Task: estimate the r2SCAN meta-GGA result for the (100) facet of TaNa3S4 (space group I-42m) (12.3 Å slab).
Answer: surface energy γ 0.4 J m-2

Q: What does r2SCAN meta-GGA give for the Mn_Ta defect in GaTa2C MAX phase (1 out of 16)?
A: The a-axis lattice constant is 3.101 Å, the lattice parameter c is 13.54 Å, the average bond length at the dopant site (3 nearest neighbors) is 2.147 Å and the volume change per atom is -0.531 %.